Simulation summary

* Bi17Te2 [R-3m]: r2SCAN+rVV10 volume 35.2 Å³ per atom
* PtGeS [P213]: G₀W₀@r2SCAN, with spin-orbit coupling where it matters, at 300 K DOS mass of electrons mde from G0W0 quasiparticle bands 6.46 m0
* Pm3Pd20P6 [Fm-3m, cubic]: r2SCAN, harmonic lowest zone-centre optical mode frequency calculated with r2SCAN (negative if imaginary) 33 1/cm, r2SCAN maximum zone-center phonon frequency without the nonanalytic correction 351 1/cm, lowest r2SCAN vibrational frequency among modes that double the unit cell (negative for an imaginary mode) 33 1/cm, r2SCAN imaginary soft-mode frequency (most negative value, 0 if none) 0 1/cm, highest r2SCAN phonon frequency 351 1/cm, average phonon frequency (r2SCAN) 150 1/cm
* NbSeBr3 [P2/c, monoclinic]: strained cells' levels (r2SCAN, without spin-orbit coupling) conduction-band deformation potential 0.9 eV
* LiHoS2 [R-3m, rhombohedral], carriers: electrons: PBEsol, with HSE06's band energies μe (best axis, full e–ph matrix elements) 91 cm²/(V s), ab-plane electron mobility μe for tetragonal, trigonal or hexagonal symmetry 91 cm²/(V s), mobility of electrons parallel to the crystallographic c axis 72 cm²/(V s), weighted electron mobility μ(m*_DOS/me)^(3/2) 98 cm²/(V s), electron momentum relaxation time 21 fs, magnitude of the Seebeck coefficient at an electron concentration of 10¹⁸ cm⁻³ in that model 460 μV K⁻¹
* hafnium zirconate [Cmmm, orthorhombic], temperature: 300, grain: 20: Boltzmann equation in r2SCAN average κL at 300 K (BTE, r2SCAN) 19.93 W/mK, lattice thermal conductivity along the least conductive direction at 300 K (BTE, r2SCAN) 15.16 W/mK, max/min LTC anisotropy at 300 K (DFT-r2SCAN + BTE) 1.83, mean relative spectral width of the phonon modes at 300 K from Boltzmann transport theory at the r²SCAN level 1.73 %, wave-like tunneling fraction of the lattice thermal conductivity at 300 K from the Boltzmann transport equation with r2SCAN 1.47 %, direction-averaged κL (r2SCAN, 300 K, 20 nm grains) 7.7 W/mK
* Na3TaNb2O6 [P-6m2, hexagonal], temperature: 300: HSE06 hybrid DFT HSE06 BTE lattice thermal conductivity κL in the best-conducting direction at 300 K 41.57 W/mK, directionally averaged lattice thermal conductivity κL of the isotopically pure crystal at 300 K from the HSE06 phonon BTE 29.01 W/mK, fraction of the scattering of heat-carrying phonons arising from four-phonon (4ph) processes in an HSE06 Boltzmann transport calculation at 300 K 7.6 %, phonon MFP at 50% of cumulative κL at 300 K from the HSE06 Boltzmann transport equation 50.1 nm, aa component of the lattice thermal conductivity tensor at 300 K (phonon Boltzmann equation, DFT-HSE06) 41.57 W/mK, BTE-calculated LTC along the b axis at 300 K using HSE06 41.57 W/mK
* aluminium orthoborate [C2/m, monoclinic]: r2SCAN meta-GGA theoretical energy gap 7.15 eV
* GeOS [I212121, orthorhombic]: r2SCANh volume 20.0 Å³ per atom
* Ni3BeZn2 [P-3m1, trigonal]: r2SCAN meta-GGA E_form -0.24 eV atom⁻¹
* MgTi3N4 [I4/mmm]: r2SCAN meta-GGA energy width of the hyperbolic regime 0.20 eV, C*ab 7, CIELAB lightness 53, color coordinate a* 6, yellowness (b*) -5, minimum plasma energy over polarizations 3.65 eV
* NbNOF6 [P-1]: HSE06 hybrid DFT theoretical energy gap 5.23 eV